At the r²SCAN level, Fr-site Rb in AgBr6Fr2Mo (space group Fm-3m, cubic) (1 out of 8) shows a lattice constant a of 10.96 Å, a mean distance between the dopant and its 12 nearest neighbours of 3.832 Å and a relative change in mean atomic volume of -0.528 %.

According to HSE06, a nanosheet of At2Pb (space group P63mc, hexagonal) (2L) has an electron affinity (EA) of 3.75 eV.

According to PBEsol, CdZnGe2As4 (space group I-4) has an enthalpy of formation of -0.08 eV/atom.

At the SG4 level, a (11-20) slab of CaNiSi2 (thickness ≈ 8 Å, indices referred to the ordered cell) shows a work function φ of 3.90 eV.